Relaxed structures from a DFT study of interstitial N near the interface of amorphous Al2O3 on amorphous InGa3Zn2O8

They can include metastable forms and reference structures, such as a clean host or a free molecule. Learned potentials proposed many of the starting structures, and made any amorphous part.

A periodic cell (Al52Ga30In10NO158Zn20, charge -3), relaxed in r2SCAN:
271
Lattice="11 0 0 0 11 0 0 0 25.3497" pbc="T T T"
O 7.835 9.443 0.213
O 0.369 10.042 0.248
In 2.48 3.886 0.309
Zn 7.226 0.286 0.556
O 8.365 5.875 0.636
Zn 3.65 0.791 0.679
O 5.504 7.216 0.732
Ga 5.523 5.218 0.873
Ga 9.61 9.209 0.86
Ga 3.519 7.365 0.964
O 3.659 5.458 1.086
O 5.755 3.188 1.157
O 1.645 7.9 1.202
In 0.175 6.402 1.369
Zn 10.903 3.046 1.534
O 9.009 3.374 1.518
O 0.28 1.167 1.669
O 2.959 2.371 1.677
O 3.354 10.22 1.724
Zn 1.495 9.844 1.874
O 9.012 10.587 2.126
O 6.229 0.404 2.21
O 9.844 7.838 2.315
O 0.57 4.601 2.423
Ga 6.029 2.163 2.615
Zn 8.257 6.498 2.627
O 5.975 5.525 2.736
O 3.934 7.884 2.771
O 7.193 8.087 2.941
Ga 10.294 0.489 3.095
Zn 8.73 3.768 3.335
Ga 5.611 7.303 3.291
Ga 3.893 9.945 3.447
In 7.319 10.073 3.44
Ga 2.804 2.089 3.459
O 0.394 9.935 3.565
O 0.948 6.836 3.799
O 7.32 2.525 3.864
O 4.638 2.599 3.861
Zn 4.737 4.639 3.881
Ga 10.69 8.181 3.953
O 2.863 0.413 4.123
Ga 1.236 4.901 4.103
O 9.981 1.982 4.206
O 8.674 5.431 4.216
Zn 2.791 7.225 4.283
O 5.452 9.841 4.409
O 1.743 3.036 4.581
O 3.081 5.31 4.661
O 8.666 10.762 4.917
O 2.986 8.979 5.032
O 5.226 7.264 5.139
Zn 1.614 10.392 5.126
Ga 8.297 1.601 5.178
Ga 5.431 2.522 5.587
O 5.876 4.322 5.586
O 10.064 8.084 5.647
Zn 10.694 2.971 5.846
O 0.491 4.791 5.829
Ga 4.667 8.896 5.957
O 6.633 1.225 6.074
In 7.796 5.104 6.155
O 8.733 2.969 6.448
Zn 4.798 5.922 6.403
In 2.412 3.937 6.565
Zn 10.741 6.408 6.631
In 9.132 9.654 6.689
O 0.608 10.34 6.725
O 4.001 2.47 6.758
O 4.553 10.491 6.997
O 7.094 9.209 7.201
Ga 6.338 10.877 7.349
O 0.921 2.527 7.431
O 9.162 5.824 7.482
O 6.322 6.038 7.64
O 1.319 7.096 7.551
Zn 1.541 0.689 7.723
O 4.249 8.072 7.748
O 3.656 5.143 7.758
Ga 0.866 8.808 7.824
O 8.84 0.334 8.04
In 8.03 2.293 8.447
Ga 4.434 1.938 8.466
O 10.113 8.98 8.548
O 6.125 1.194 8.697
Zn 2.922 6.77 8.721
Ga 3.887 9.799 8.662
In 6.215 7.849 8.776
O 3.135 0.745 8.904
Ga 5.442 4.859 8.945
O 2.084 9.465 8.989
Ga 0.356 2.756 9.225
O 7.12 4.044 9.155
Zn 8.777 5.183 9.246
O 9.637 3.26 9.529
O 0.254 0.884 9.711
O 4.498 3.309 9.684
O 5.481 9.695 9.663
Ga 9.6 10.908 9.739
O 1.639 3.951 9.829
O 4.87 6.338 9.956
O 7.816 7.287 9.995
Ga 9.533 7.928 9.964
O 10.158 6.258 10.332
Zn 1.899 0.023 10.363
Zn 6.323 0.238 10.556
O 8.221 0.972 10.568
O 2.271 6.92 10.742
Ga 3.086 3.328 10.852
O 9.805 9.477 11.052
In 0.81 5.418 11.178
O 2.989 9.835 11.39
O 2.46 1.741 11.582
In 9.135 2.565 11.642
Zn 7.782 6.276 11.742
Ga 4.336 6.413 11.739
O 10.985 3.521 11.979
Ga 2.214 8.333 11.993
O 5.337 1.022 12.066
O 3.517 4.674 12.067
O 8.237 4.451 12.184
O 6.026 6.888 12.415
Zn 3.689 0.19 12.557
O 10.3 1.078 12.884
Ga 1.09 1.506 12.856
Ga 9.833 9.072 12.881
O 8.486 7.791 13.005
O 3.498 7.495 13.076
O 0.63 8.307 13.051
O 0.649 5.612 13.318
Ga 6.199 1.833 13.426
Ga 6.716 8.203 13.55
O 1.993 0.041 13.579
O 8.039 2.09 13.661
O 6.006 3.648 13.7
Al 0.057 4.02 13.687
Zn 4.143 4.141 13.771
O 6.576 10.001 13.804
Al 7.844 4.052 13.856
O 1.283 2.828 14.101
Al 0.73 7.025 14.309
O 9.707 9.989 14.474
Ga 9.451 0.916 14.623
O 9.567 3.992 14.627
O 7.524 5.563 14.819
Al 3.777 7.497 14.913
O 5.531 1.319 15.133
O 4.231 5.679 15.055
O 5.818 7.571 15.135
O 3.44 9.294 15.184
Al 2.075 10.447 15.219
O 2.109 6.763 15.32
Al 6.496 10.801 15.343
O 10.361 7.244 15.362
O 3.322 3.4 15.512
Al 5.908 5.745 15.649
Al 8.802 6.453 15.759
O 8.086 0.337 15.948
O 10.572 1.869 15.946
Al 1.466 2.486 15.869
Al 2.58 5.086 15.886
Al 9.987 8.962 15.971
O 2.335 0.959 16.067
O 8.319 8.173 16.15
O 0.706 9.632 16.066
Al 4.818 2.651 16.18
O 0.875 4.25 16.159
Al 9.883 3.539 16.429
O 5.866 4.069 16.499
O 5.804 9.761 16.555
Al 6.649 8.174 16.786
Al 4.148 9.343 16.87
O 8.171 2.814 16.985
O 9.056 5.14 16.951
O 4.102 7.608 17.005
O 6.753 6.304 17.2
Al 7.394 4.362 17.381
Al 8.041 1.149 17.537
O 2.712 5.268 17.624
O 2.9 10.186 17.632
O 4.412 1.872 17.671
O 1.626 2.508 17.83
Al 1.179 9.595 17.808
Al 2.757 1.003 17.945
Al 2.925 6.943 18.123
O 10.287 9.082 18.145
Al 1.263 4.314 18.249
O 1.475 7.921 18.25
O 10.379 3.438 18.276
O 6.667 0.52 18.422
O 9.452 0.785 18.541
O 6.896 8.431 18.52
O 0.965 0.186 18.617
Al 0.008 1.778 18.589
O 0.21 5.701 18.638
Al 9.566 5.02 19.036
Al 7.331 6.745 18.964
Al 10.834 7.404 19.001
O 7.617 4.708 19.108
O 9.079 6.816 19.12
Al 5.252 1.442 19.215
Al 9.59 10.22 19.4
O 4.686 9.306 19.459
Al 6.468 9.859 19.644
O 3.463 0.889 19.681
O 3.566 6.755 19.723
O 1.985 4.219 20.009
O 6.037 6.36 20.112
O 6.062 2.784 20.152
O 0.556 1.889 20.293
O 8.17 9.831 20.289
Al 1.12 0.148 20.506
Al 6.204 4.593 20.532
Al 4.924 7.782 20.504
O 5.727 0.336 20.638
O 2.196 9.711 20.589
O 0.26 7.474 20.724
Al 3.893 10.402 20.671
O 9.848 4.733 20.81
Al 3.043 5.449 20.754
O 10.586 10.325 20.81
Al 1.45 3.028 21.227
O 4.455 4.562 21.34
O 6.222 8.803 21.262
Al 6.644 1.621 21.537
Al 0.224 5.804 21.605
Al 1.839 8.151 21.556
O 3.725 8.205 21.837
Al 7.889 8.86 21.812
O 8.369 2.178 21.903
O 1.991 6.275 21.874
Al 8.832 3.917 22.025
O 7.239 4.67 21.991
O 2.843 2.397 22.154
O 1.148 0.409 22.299
O 0.691 4.046 22.391
O 7.933 7.202 22.457
O 4.012 10.869 22.526
Al 4.239 3.364 22.611
Al 10.761 10.199 22.633
O 5.692 2.407 22.821
O 7.14 0.183 22.852
O 9.327 9.122 22.883
Al 2.623 0.842 23.038
O 1.012 8.881 23.043
O 10.424 6.074 23.139
Al 6.916 5.908 23.295
O 5.289 6.464 23.344
Al 8.504 1.236 23.45
Al 4.371 7.896 23.433
Al 5.519 10.746 23.496
Al 9.369 7.394 23.634
O 9.286 3.879 23.788
O 10.08 0.557 23.88
Al 0.019 4.409 23.967
O 5.607 9.073 24.076
O 4.055 3.424 24.363
O 3.036 8.023 24.587
O 2.2 0.762 24.709
Al 5.769 2.641 24.699
O 6.536 4.482 24.652
O 7.638 1.977 24.847
N 7.962 6.718 24.773
Al 1.209 8.482 24.778
O 5.284 0.82 24.921
O 0.527 2.827 24.975
O 1.012 5.318 25.132
O 10.452 7.823 25.083
Al 0.453 0.931 25.164
Al 6.712 8.121 25.165
Ga 8.223 3.942 25.344

A periodic cell (Al52Ga30In10NO158Zn20, charge -2, net moment 1 μB), relaxed in r2SCAN:
271
Lattice="11 0 0 0 11 0 0 0 25.3497" pbc="T T T"
N 8.371 6.76 0.099
O 7.926 9.397 0.099
In 2.491 3.897 0.287
O 0.402 10.054 0.268
O 5.539 7.139 0.544
Zn 7.373 0.208 0.62
Zn 3.617 0.75 0.684
Ga 5.543 5.226 0.893
Ga 9.657 9.21 0.886
O 8.842 5.837 1.008
Ga 3.552 7.35 0.951
O 5.846 3.181 1.077
O 3.675 5.438 1.099
O 1.675 7.884 1.227
In 0.176 6.391 1.367
O 8.975 3.187 1.515
O 2.998 2.376 1.638
Zn 10.915 3.038 1.558
O 0.297 1.163 1.683
O 3.363 10.182 1.716
Zn 1.505 9.819 1.908
O 8.989 10.636 2.071
O 6.241 0.394 2.173
O 0.583 4.593 2.416
O 9.918 7.931 2.354
Ga 6.053 2.159 2.576
O 6.014 5.522 2.729
O 4.021 7.861 2.726
Zn 8.405 6.582 2.898
O 7.235 8.094 2.952
Ga 10.281 0.505 3.105
Zn 8.742 3.752 3.312
Ga 5.668 7.291 3.324
Ga 2.827 2.102 3.428
Ga 3.924 9.949 3.434
In 7.324 10.087 3.463
O 0.419 9.989 3.584
O 7.318 2.518 3.849
O 4.663 2.61 3.81
O 0.973 6.832 3.8
Zn 4.761 4.643 3.876
Ga 10.778 8.228 3.987
O 2.916 0.43 4.1
Ga 1.258 4.895 4.099
O 9.979 2.019 4.197
Zn 2.832 7.216 4.223
O 8.733 5.347 4.313
O 5.471 9.826 4.406
O 1.768 3.036 4.557
O 3.105 5.311 4.642
O 8.723 10.775 4.881
O 3.005 8.977 4.975
O 5.241 7.254 5.144
Zn 1.674 10.439 5.135
Ga 8.302 1.607 5.173
Ga 5.439 2.506 5.553
O 5.885 4.306 5.581
O 10.07 8.077 5.642
O 0.513 4.784 5.825
Zn 10.679 2.989 5.86
O 6.63 1.191 6.028
Ga 4.663 8.884 5.954
In 7.796 5.058 6.226
Zn 4.797 5.902 6.395
O 8.726 2.948 6.467
In 2.419 3.919 6.558
Zn 10.748 6.398 6.627
O 4.009 2.456 6.728
In 9.142 9.654 6.682
O 0.634 10.331 6.708
O 4.541 10.484 6.979
O 7.098 9.209 7.178
Ga 6.328 10.869 7.327
O 0.918 2.526 7.427
O 9.186 5.812 7.507
O 1.331 7.091 7.537
O 6.321 6.034 7.633
Zn 1.525 0.685 7.734
O 4.248 8.068 7.734
O 3.659 5.128 7.751
Ga 0.878 8.801 7.815
O 8.857 0.326 8.036
Ga 4.434 1.936 8.443
In 8.032 2.273 8.468
O 10.125 8.969 8.53
O 6.125 1.188 8.67
Zn 2.927 6.76 8.707
Ga 3.883 9.8 8.653
In 6.216 7.849 8.764
O 3.136 0.746 8.894
Ga 5.446 4.854 8.941
O 2.084 9.464 8.989
O 7.128 4.043 9.132
Ga 0.359 2.76 9.224
Zn 8.793 5.175 9.27
O 9.64 3.258 9.533
O 5.482 9.697 9.644
O 0.259 0.886 9.705
O 4.506 3.301 9.67
Ga 9.603 10.912 9.738
O 1.644 3.956 9.819
O 4.872 6.337 9.941
Ga 9.535 7.926 9.942
O 7.817 7.291 9.984
O 10.158 6.264 10.35
Zn 1.907 0.029 10.361
Zn 6.31 0.241 10.546
O 8.213 0.984 10.551
O 2.281 6.925 10.729
Ga 3.094 3.329 10.837
O 9.797 9.48 11.032
In 0.824 5.423 11.168
O 2.996 9.843 11.389
O 2.456 1.752 11.573
In 9.124 2.576 11.64
Zn 7.774 6.292 11.734
Ga 4.327 6.419 11.721
O 10.984 3.525 11.969
Ga 2.209 8.342 11.976
O 5.327 1.034 12.054
O 3.512 4.679 12.052
O 8.225 4.463 12.178
O 6.014 6.901 12.402
Zn 3.675 0.208 12.556
Ga 1.073 1.537 12.837
O 10.285 1.097 12.87
Ga 9.824 9.076 12.858
O 8.472 7.802 13
O 0.625 8.319 13.036
O 3.484 7.494 13.062
O 0.65 5.621 13.304
Ga 6.186 1.851 13.413
Ga 6.7 8.218 13.534
O 1.965 0.063 13.562
O 8.026 2.109 13.656
O 5.99 3.663 13.699
Al 0.044 4.036 13.673
Zn 4.126 4.159 13.763
O 6.559 10.015 13.792
Al 7.827 4.068 13.851
O 1.268 2.846 14.099
Al 0.725 7.034 14.29
O 9.7 10.005 14.445
Ga 9.438 0.933 14.607
O 9.558 4.023 14.622
O 7.503 5.572 14.826
Al 3.756 7.5 14.887
O 5.519 1.338 15.123
O 4.216 5.692 15.053
O 5.8 7.591 15.126
O 3.396 9.3 15.154
Al 2.029 10.458 15.194
O 2.095 6.774 15.316
O 10.35 7.256 15.335
Al 6.481 10.82 15.328
O 3.305 3.413 15.509
Al 5.888 5.772 15.654
Al 8.796 6.463 15.738
O 8.075 0.344 15.935
O 10.556 1.887 15.932
Al 1.454 2.497 15.863
Al 2.569 5.101 15.891
Al 9.969 8.973 15.926
O 2.304 0.956 16.065
O 8.311 8.186 16.134
O 0.676 9.643 16.074
Al 4.806 2.671 16.167
O 0.866 4.263 16.173
Al 9.874 3.555 16.419
O 5.845 4.096 16.506
O 5.779 9.781 16.54
Al 6.641 8.204 16.773
Al 4.116 9.358 16.811
O 8.156 2.829 16.967
O 9.042 5.162 16.951
O 4.095 7.63 17.011
O 6.734 6.345 17.208
Al 7.385 4.379 17.361
Al 8.031 1.163 17.518
O 4.386 1.879 17.649
O 2.707 5.287 17.631
O 2.897 10.183 17.642
O 1.613 2.515 17.832
Al 1.162 9.599 17.815
Al 2.736 1.003 17.933
Al 2.924 6.962 18.134
Al 1.248 4.331 18.237
O 10.275 9.089 18.191
O 10.362 3.449 18.269
O 1.467 7.928 18.258
O 6.644 0.533 18.4
O 9.445 0.801 18.521
O 6.949 8.495 18.507
O 0.958 0.196 18.621
Al -0.001 1.792 18.581
O 0.191 5.716 18.628
Al 9.555 5.029 19.022
Al 7.333 6.797 18.952
Al 10.825 7.417 19.015
O 7.595 4.713 19.091
Al 5.223 1.432 19.175
O 9.068 6.82 19.154
Al 9.562 10.246 19.404
O 4.72 9.313 19.515
Al 6.476 9.894 19.61
O 3.469 0.887 19.672
O 3.553 6.777 19.748
O 1.953 4.237 20.014
O 6.054 2.799 20.085
O 6.035 6.38 20.089
O 0.531 1.891 20.299
O 8.121 10.067 20.335
Al 6.193 4.607 20.434
Al 1.091 0.146 20.505
Al 4.938 7.792 20.527
O 2.176 9.711 20.578
O 5.736 0.355 20.65
O 0.267 7.461 20.737
Al 3.861 10.399 20.671
O 9.824 4.717 20.798
Al 3.029 5.453 20.76
O 10.566 10.305 20.816
Al 1.42 3.044 21.222
O 4.453 4.507 21.257
O 6.33 8.711 21.276
Al 6.612 1.701 21.431
Al 1.847 8.143 21.549
Al 0.193 5.814 21.629
O 3.737 8.247 21.843
O 8.31 2.16 21.899
O 7.225 4.724 21.937
O 1.982 6.269 21.906
Al 8.821 3.925 22.025
Al 7.778 9.357 21.975
O 2.814 2.414 22.166
O 1.128 0.395 22.296
O 0.653 4.058 22.394
O 4 10.883 22.507
Al 4.235 3.361 22.579
Al 10.766 10.131 22.619
O 5.707 2.387 22.799
O 9.311 8.979 22.805
O 7.203 10.955 22.876
Al 2.602 0.842 23.026
O 1.031 8.872 23.044
O 10.241 6.033 23.11
Al 6.621 5.777 23.24
O 4.995 6.262 23.228
Al 8.501 1.18 23.409
O 7.516 7.301 23.393
Al 4.332 7.835 23.44
Al 5.468 10.671 23.511
O 9.271 3.778 23.784
Al 9.344 7.373 23.796
O 10.053 0.478 23.86
Al 10.994 4.344 23.985
O 5.558 9.015 24.067
O 4.11 3.428 24.345
O 3.025 8.014 24.595
O 2.195 0.766 24.697
Al 5.702 2.508 24.689
O 6.712 4.674 24.71
O 7.587 1.901 24.783
Al 1.254 8.501 24.792
O 5.234 0.765 24.892
O 0.498 2.796 24.974
Al 6.832 8.024 25.03
O 1.003 5.298 25.091
O 10.55 7.854 25.071
Al 0.457 0.911 25.18
Ga 8.216 3.715 25.334

A periodic cell (Al52Ga30In10NO158Zn20, charge -1), relaxed in r2SCAN:
271
Lattice="11 0 0 0 11 0 0 0 25.3497" pbc="T T T"
Ga 8.288 3.849 0.153
O 7.854 9.385 0.199
N 10.64 4.922 0.329
O 0.332 9.976 0.306
In 2.668 3.888 0.44
Zn 7.346 0.284 0.568
Zn 3.694 0.666 0.64
O 5.641 7.267 0.72
Ga 9.598 9.155 0.882
Ga 3.618 7.334 0.959
Ga 5.85 5.298 1.106
O 3.877 5.465 1.074
O 5.855 3.226 1.179
O 1.637 7.818 1.2
O 7.821 5.307 1.325
Zn 10.984 3.159 1.465
O 9.059 2.916 1.566
O 0.401 1.184 1.683
O 3.126 2.254 1.676
In 0.291 6.331 1.652
O 3.36 10.123 1.717
Zn 1.506 9.772 1.882
O 8.99 10.58 2.122
O 6.23 0.382 2.186
O 9.812 7.811 2.33
O 1.239 4.437 2.397
Ga 5.998 2.135 2.607
Zn 8.249 6.529 2.784
O 3.913 7.84 2.817
Ga 10.315 0.518 2.998
O 5.851 5.609 3.013
Zn 8.466 3.882 3.08
O 7.211 8.072 3.21
Ga 2.802 2.025 3.439
Ga 5.578 7.372 3.508
O 0.358 9.895 3.531
Ga 3.844 9.881 3.453
In 7.268 10.088 3.466
O 0.851 6.742 3.806
O 7.292 2.508 3.886
O 4.63 2.571 3.895
Zn 4.641 4.586 3.956
Ga 10.642 8.188 3.971
O 2.831 0.353 4.106
Ga 1.339 4.749 4.176
O 10.057 1.791 4.321
O 8.719 5.318 4.288
Zn 2.72 7.18 4.302
O 5.377 9.788 4.44
O 1.825 2.916 4.695
O 3.069 5.298 4.829
O 8.549 10.704 4.992
Ga 8.319 1.577 5.149
O 2.861 8.939 5.063
Zn 1.524 10.412 5.09
O 5.099 7.296 5.304
Ga 5.447 2.491 5.598
O 5.881 4.284 5.676
O 10.044 8.056 5.662
Zn 10.726 2.865 5.849
O 0.506 4.691 5.863
Ga 4.498 8.9 6.035
O 6.641 1.212 6.101
In 7.811 4.999 6.179
O 8.76 2.893 6.476
Zn 4.78 5.856 6.457
Zn 10.726 6.344 6.594
In 2.42 3.857 6.654
In 9.117 9.639 6.718
O 0.515 10.331 6.675
O 4.04 2.45 6.805
O 4.497 10.479 7.048
O 7.097 9.222 7.287
Ga 6.288 10.852 7.325
O 0.95 2.427 7.479
O 9.164 5.765 7.48
O 1.331 7.07 7.451
O 6.299 6.042 7.69
Ga 0.838 8.763 7.728
Zn 1.55 0.559 7.776
O 3.627 5.106 7.822
O 4.158 8.094 7.877
O 8.922 0.307 8.112
Ga 4.476 1.931 8.508
In 8.051 2.235 8.454
O 10.113 8.845 8.468
O 6.151 1.158 8.7
Zn 2.861 6.733 8.73
In 6.167 7.858 8.799
O 1.978 9.634 8.84
Ga 3.849 9.818 8.769
O 3.169 0.769 8.965
Ga 5.453 4.855 8.973
O 7.125 3.998 9.079
Ga 0.363 2.729 9.239
Zn 8.76 5.14 9.242
O 9.648 3.24 9.537
O 4.528 3.311 9.713
O 5.471 9.7 9.716
O 0.236 0.906 9.805
O 1.618 3.953 9.827
Ga 9.59 10.956 9.829
Ga 9.508 7.914 9.916
O 4.869 6.315 10.003
O 7.779 7.347 9.998
Zn 1.885 0.065 10.391
O 10.05 6.229 10.373
Zn 6.33 0.232 10.573
O 8.206 1.01 10.599
O 2.06 6.947 10.604
Ga 3.083 3.353 10.841
O 9.812 9.476 10.996
In 0.732 5.395 11.19
O 2.996 9.793 11.269
O 2.469 1.752 11.533
In 9.166 2.602 11.675
Zn 7.875 6.311 11.73
Ga 4.471 6.362 11.797
Ga 2.203 8.289 11.888
O 5.324 1.018 12.053
O 0.003 3.538 12.061
O 8.202 4.455 12.128
O 3.526 4.687 12.056
O 6.114 6.879 12.442
Zn 3.686 0.15 12.497
O 10.296 1.043 12.812
Ga 1.074 1.519 12.783
Ga 9.873 9.113 12.85
O 3.515 7.49 12.968
O 8.536 7.829 12.975
O 0.65 8.339 12.995
O 0.672 5.655 13.291
Ga 6.197 1.851 13.397
O 1.984 0.02 13.478
Ga 6.776 8.232 13.548
O 8.04 2.106 13.616
O 5.995 3.664 13.66
Al 0.175 4.064 13.84
Zn 4.115 4.111 13.764
Al 7.837 4.085 13.817
O 6.598 10.028 13.771
O 1.391 2.778 14.021
Al 0.734 7.073 14.275
O 9.733 10.016 14.445
Ga 9.46 0.933 14.576
O 9.549 4.019 14.573
O 7.517 5.598 14.779
Al 3.779 7.511 14.818
O 4.226 5.704 14.993
O 5.537 1.348 15.108
O 5.797 7.607 15.091
O 3.432 9.309 15.092
Al 2.058 10.465 15.131
O 2.127 6.826 15.265
O 10.37 7.28 15.333
Al 6.503 10.832 15.31
O 3.33 3.429 15.502
Al 5.899 5.783 15.61
Al 8.806 6.488 15.708
Al 1.521 2.513 15.798
O 0.862 4.304 15.825
Al 2.564 5.139 15.836
O 8.095 0.367 15.9
O 10.584 1.907 15.86
O 2.34 0.956 16.02
Al 9.994 8.993 15.957
O 0.73 9.648 16.023
O 8.306 8.208 16.074
Al 4.834 2.688 16.153
Al 9.862 3.561 16.358
O 5.864 4.117 16.462
O 5.792 9.788 16.512
Al 6.644 8.201 16.735
Al 4.128 9.352 16.753
O 8.167 2.865 16.925
O 9.058 5.18 16.908
O 4.11 7.633 16.999
O 6.752 6.357 17.162
Al 7.389 4.415 17.339
Al 8.046 1.206 17.468
O 4.397 1.933 17.641
O 2.665 5.297 17.582
O 2.954 10.202 17.62
O 1.642 2.582 17.744
Al 1.215 9.627 17.761
Al 2.768 1.028 17.897
Al 2.942 6.968 18.137
O 10.28 9.125 18.082
O 10.42 3.479 18.169
O 1.491 7.962 18.229
O 6.629 0.593 18.308
Al 1.297 4.344 18.338
O 9.467 0.834 18.453
Al 0.022 1.817 18.516
O 0.224 5.741 18.546
O 6.951 8.514 18.458
O 0.989 0.228 18.557
Al 9.573 5.063 18.924
Al 7.346 6.815 18.929
Al 10.851 7.435 18.957
O 7.624 4.754 19.059
O 9.094 6.861 19.068
Al 5.228 1.524 19.186
Al 9.568 10.272 19.324
Al 6.465 10.012 19.402
O 3.468 0.927 19.641
O 4.776 9.317 19.556
O 3.548 6.777 19.759
O 6.032 6.393 20.04
O 6.071 2.845 20.107
O 1.977 4.259 20.058
O 0.563 1.918 20.231
O 8.077 10.122 20.191
Al 1.097 0.167 20.461
Al 6.233 4.642 20.477
O 5.752 0.388 20.565
O 9.909 4.708 20.648
Al 4.998 7.811 20.573
O 2.188 9.74 20.555
Al 3.883 10.449 20.641
O 0.284 7.476 20.679
Al 3.047 5.488 20.827
O 10.551 10.331 20.754
Al 1.395 3.045 21.243
O 4.473 4.565 21.357
O 6.388 8.605 21.439
Al 6.695 1.671 21.47
Al 1.826 8.163 21.523
Al 0.164 5.807 21.575
O 8.364 2.296 21.819
O 3.704 8.241 21.83
O 7.305 4.873 21.934
O 1.93 6.275 21.934
Al 7.726 9.589 21.858
Al 8.932 4.117 22.014
O 2.784 2.421 22.183
O 1.113 0.411 22.253
O 0.552 4.04 22.39
O 4.01 10.93 22.456
Al 4.239 3.322 22.599
Al 10.72 10.197 22.588
O 7.161 0.116 22.731
O 9.198 9.047 22.706
O 5.714 2.374 22.778
O 9.922 5.994 22.836
Al 2.586 0.825 23.024
O 0.932 8.852 23.03
O 5.131 6.442 23.322
Al 6.668 5.736 23.364
Al 4.306 7.935 23.43
Al 8.743 1.649 23.473
Al 5.494 10.835 23.461
Al 9.371 7.463 23.58
O 9.308 3.484 23.76
O 10.087 0.523 23.856
O 7.683 7.069 24.025
Al 0.038 4.031 24.07
O 5.509 9.153 24.051
O 4.108 3.384 24.354
O 6.666 4.418 24.568
O 3.005 8.016 24.614
O 2.244 0.491 24.683
Al 5.808 2.656 24.7
O 7.618 1.923 24.84
Al 1.165 8.431 24.787
O 5.302 0.844 24.906
O 0.771 2.614 24.892
O 1.119 5.224 24.971
O 10.365 7.819 25.003
Al 6.677 8.196 25
Al 0.539 0.826 25.197
